Simulation summary

Fe5Co3 (I4/mmm) was studied in r2SCAN meta-GGA, where its a-axis lattice constant equals 4.005 Å, its c equals 11.36 Å, its ρ equals 8.310 g/cm³ and its average nearest-neighbor distance equals 2.452 Å.